1. diamond cubic Si (Fd-3m), vacancy of Si next to a vacancy of Si, charge -1, spin 1/2, about Cs symmetry, nucleus: Si with 3 Si at 2.36 to 2.40 Å, 3.58 Å from the atom with the most spin, mean of 2 alike: PBEsol on HSE06 geometries (remark: the ground state is unsure; may not be the lowest state of this charge; another electronic state than HSE06's; may be spin-contaminated; not the lowest state that a search found) net unpaired spin inside the atomic Voronoi polyhedron 0.135 electrons